crystal & space group & theory & result \\
\hline
Hf$_{2}$Fe$_{3}$Al & #194 & DFT-r2SCAN & K$_{0}$ 144 GPa \\
Y3MgAg & Cmcm & DFT-r2SCAN & normalized volume derivative of the magnetic moment, (V/M)(dM/dV) 0.13; hydrostatic bulk modulus 50.0 GPa \\
NiBr2F8 & P-1 & r2SCAN+rVV10 & mean Bader charge on nickel atoms 1.48 e; mean Bader charge on bromine atoms 1.53 e; mean Bader charge on fluorine atoms -0.57 e \\
BaCr$_{4}$Sb$_{2}$O$_{12}$ & #87 & DFT-HSE06 & maximum magnitude of the atomic-sphere moment μ(Cr) 2.42 Bohr magnetons \\
C$_{6}$H$_{4}$N$_{2}$S$_{2}$ & #19 & r2SCAN+rVV10 & formation energy from the elements 0.10 eV atom⁻¹ \\
NiPtZn$_{2}$ & #139 & DFT-r2SCAN & K$_{0}$ 182 GPa \\
ScMg5Au6 & Immm & DFT-r2SCAN & formation energy from the elements -0.65 eV atom⁻¹ \\
Sc$_{2}$FeAuC & #123 & DFT-r2SCAN & K$_{0}$ 130 GPa \\
TaNbVRh & #99 & DFT-r2SCAN & mean Bader basin volume V$_{Bader}$ of Ta 16.2 Å^3; mean Bader basin volume V$_{Bader}$ of Nb 15.7 Å^3; mean Bader basin volume V$_{Bader}$ of V 12.0 Å^3; mean Bader basin volume V$_{Bader}$ of Rh 18.8 Å^3 \\
Ca$_{2}$Zn$_{3}$InGa$_{4}$ & #115 & DFT-r2SCAN & reflection dip wavelength λ$_{dip}$ 560 nm; dip reflectance 53 % \\
Ni$_{3}$Au$_{2}$In$_{2}$ & #166 & DFT-r2SCAN & abs. cross section per particle volume (small sphere in water, 400–700 nm) 21 μm²/μm³; abs. cross section per particle volume (small sphere in water, 700–1350 nm) 5.9 μm²/μm³ \\
Mg5In2Al & I4/mmm & DFT-r2SCAN & density of states at the Fermi energy 0.39 per eV per atom \\
CsLaSiS$_{4}$ & #11 & r2SCAN+rVV10 & zz component of the Cs electric-field-gradient tensor in its principal axis system 6.37 ×10²¹ V/m²; η$_{Q}$(Cs) 0.32; magnitude of the Cs quadrupole coupling constant 0.528 MHz; highest Cs NQR frequency 0.112 MHz; zz component of the La electric-field-gradient tensor in its principal axis system -8.98 ×10²¹ V/m²; η$_{Q}$(La) 0.96 \\
Li2MnO2 & P-3m1 & r2SCAN+U & theoretical E$_{gap}$ 3.40 eV \\
C$_{5}$H$_{7}$BrO$_{2}$Pd & #2 & DFT-HSE06 & theoretical smallest valence-to-conduction band separation at the same k-point 3.74 eV; theoretical electronic band gap E$_{g}$ with SOC included 3.64 eV \\
Rb2NaUCl8 & P2/m & r2SCAN+U & effective DOS N$_{v}$ (T = 300 K) 1.3e+21 per cm³; energy separation to the next valence band of the same spin 0.06 eV; absolute energy difference between the majority- and minority-spin VBMs 0.00 eV \\